At the LDA level, Ti2VPd3Ge3 (Amm2) (remark: not the ground state; doubtful: it includes the strain energy of another functional's geometry) shows a formation energy of -0.6 eV per atom.